Computed values

compound, space group, case, theory, remark, result
MoCo2, P63/mmc, -, r²SCAN, -, density of states N(E) averaged over approximately E_F ± 0.4 eV 1.454 states/eV per atom
Cs4MnAs2Cl12, "R-3m, rhombohedral", -, GGA-PBEsol, doubtful, CBM effective mass 0.53 m_0
anti-CdI2-type Ta2C, -, -, GGA-PBE, -, density of states N(E) averaged over approximately E_F ± 0.2 eV 0.235 states/eV per atom; avg. Fermi velocity v_F 4.456 10⁵ m/s
Ag2NiSn, F-43m, -1% uniaxial strain along [001], PET-MAD-S 1.6 (machine-learned potential), -, "E(ε) − E(0) 0.007 meV per atom; uniaxial stress (+ tensile, − compressive) -0.006 GPa"
SnPb4S4Se, "R3m, rhombohedral", -, PBE+rVV10L, -, V/N 26.6 Å³/atom
TaWCN, "Pmm2, orthorhombic", -, DFT-LDA, -, density of states N(E) averaged over approximately E_F ± 0.2 eV 0.087 states/eV per atom
SrAgMnAs2, "I-4m2, tetragonal", on the lattice of SrCuMnAs2, optB88-vdW, -, computed band-gap energy 0.00 eV
BiFe2AlO6, R3, -, PBEsol+U, -, total magnetic moment per atom 0.00 Bohr magnetons per atom
H4MgO2BrCl, Cm, on the lattice of H4MnO2BrCl, GGA-PBE, -, CBM effective mass 0.40 m_0
LuAl3O6, "R3, rhombohedral", -, HSE06@PBE, -, computed minimum direct band gap 6.806 eV
InGaAsBi, Pmm2, -, PET-OMat-S (machine-learned potential), -, lowest q = 0 optical phonon frequency ν_opt (minus sign if imaginary) 37.58 cm^-1
Li4Fe3CoSe8, "R-3m, rhombohedral", -, vdW-DF-C09, -, total magnetic moment per atom 0.19 Bohr magnetons per atom